* InSbP2O8 (space group C2/m, No. 12): SevenNet-0 (machine-learned potential) lowest optical phonon frequency at Γ (imaginary shown as negative) -34.29 1/cm
* YPt3Ge (space group P4mm): hybrid DFT (HSE06) lowest optical phonon frequency at Γ (imaginary shown as negative) 82.66 1/cm
* C32H30O8S2 (space group P-1, No. 2), at 1.5 GPa: rVV10 lowest optical phonon frequency at Γ (imaginary shown as negative) 42.53 1/cm
* WAlS4 (space group Cmmm): PET-MAD-S 1.6 (machine-learned potential) lowest optical phonon frequency at Γ (imaginary shown as negative) -40.46 1/cm
* AgCu2SbSe4 (space group I-42m, No. 121): hybrid DFT (HSE06) lowest optical phonon frequency at Γ (imaginary shown as negative) 33.03 1/cm
* Ti2Nb2IrCu (space group P4/mmm, No. 123): hybrid DFT (HSE06) lowest optical phonon frequency at Γ (imaginary shown as negative) 102.8 1/cm
* NiPt3Se4 (space group Fmmm): SevenNet-l3i5 (machine-learned potential) lowest optical phonon frequency at Γ (imaginary shown as negative) 39.30 1/cm
* Cd4Mg6TeS3Se6 (space group Pm): MACE-MPA-0 (machine-learned potential) lowest optical phonon frequency at Γ (imaginary shown as negative) 27.84 1/cm
* SbGa3P4 (space group P3m1, No. 156): GFN1-xTB (tight binding) lowest optical phonon frequency at Γ (imaginary shown as negative) -31.58 1/cm
* Cr2Pd3Ir3 (space group Fmmm, No. 69): PET-OMat-S (machine-learned potential) lowest optical phonon frequency at Γ (imaginary shown as negative) 50.13 1/cm
* Mn4P2O9 (space group Pnma): MACE-MPA-0 (machine-learned potential) lowest optical phonon frequency at Γ (imaginary shown as negative) 45.18 1/cm
* PbZn5Se6 (space group P3m1, No. 156): SevenNet-0 (machine-learned potential) lowest optical phonon frequency at Γ (imaginary shown as negative) 16.37 1/cm
* ZrTiCu (space group Cmmm, No. 65): DFT (PBEsol) lowest optical phonon frequency at Γ (imaginary shown as negative) 67.44 1/cm
* Au6Si (space group P4/mmm, No. 123): DFT (r2SCAN) lowest optical phonon frequency at Γ (imaginary shown as negative) 48.08 1/cm
* Sc2Pd9Ga (space group P4/mmm, No. 123): MACE-MPA-0 (machine-learned potential) lowest optical phonon frequency at Γ (imaginary shown as negative) 66.34 1/cm
* ordered MgPbSTe0.5Se0.5 (space group Pm, No. 6): PET-OMat-S (machine-learned potential) lowest optical phonon frequency at Γ (imaginary shown as negative) 25.68 1/cm
* FeRuAu2O8 (space group I-4, No. 82): SevenNet-0 (machine-learned potential) (remark: doubtful: it relaxed to a cell whose proportions differ from the given one's by over 8%) lowest optical phonon frequency at Γ (imaginary shown as negative) 48.44 1/cm
* Pt2PbGe2 (space group P63/mmc, No. 194): PET-MAD-S 1.6 (machine-learned potential) lowest optical phonon frequency at Γ (imaginary shown as negative) 33.44 1/cm
* BaSrCuP2 (space group Cmc21, No. 36): SevenNet-l3i5 (machine-learned potential) lowest optical phonon frequency at Γ (imaginary shown as negative) 49.65 1/cm
* Ta2Co7 (space group C2/m, No. 12): DFT (PBEsol) (remark: doubtful: it relaxed to a cell whose proportions differ from the given one's by over 8%) lowest optical phonon frequency at Γ (imaginary shown as negative) 85.52 1/cm
* TiPdS2 (space group P-6m2, No. 187): DFT (PBEsol) lowest optical phonon frequency at Γ (imaginary shown as negative) 89.28 1/cm
* Sr2MgBN3 (space group P4/mmm, No. 123): MACE-MPA-0 (machine-learned potential) lowest optical phonon frequency at Γ (imaginary shown as negative) -219.1 1/cm
* TiRhCoZn (space group F-43m, No. 216): hybrid DFT (HSE06) lowest optical phonon frequency at Γ (imaginary shown as negative) 229.4 1/cm
* Mn2PtIn (space group F-43m): MACE-MPA-0 (machine-learned potential) lowest optical phonon frequency at Γ (imaginary shown as negative) 125.2 1/cm
* ZrSn2S6 (space group P-31m, No. 162): vdW-DF2 lowest optical phonon frequency at Γ (imaginary shown as negative) -56.27 1/cm
* RbTl2TaSe4 (space group I-42m): DFT (r2SCAN) lowest optical phonon frequency at Γ (imaginary shown as negative) 25.23 1/cm
* MnPt7 (space group Cmmm, No. 65): PET-OMat-S (machine-learned potential) lowest optical phonon frequency at Γ (imaginary shown as negative) 71.70 1/cm
* Ti5Cr3 (space group P4/mmm, No. 123): PET-OMat-S (machine-learned potential) lowest optical phonon frequency at Γ (imaginary shown as negative) 42.12 1/cm
* CaPdMg6 (space group P4/mmm): PET-OMAD-S (machine-learned potential) lowest optical phonon frequency at Γ (imaginary shown as negative) 52.43 1/cm
* RuAg3Cu4 (space group P2/m): SevenNet-0 (machine-learned potential) lowest optical phonon frequency at Γ (imaginary shown as negative) 41.12 1/cm
* FePtAl (space group P63/mmc, No. 194): DFT (PBEsol) lowest optical phonon frequency at Γ (imaginary shown as negative) -58.95 1/cm
* AgLi2IrH6 (space group P-3m1, No. 164): DFT (PBEsol) lowest optical phonon frequency at Γ (imaginary shown as negative) -197.2 1/cm, mean clamped-ion dielectric constant 4.228, orientationally averaged refractive index in the long-wavelength limit 2.056, n_e − n_o 0.242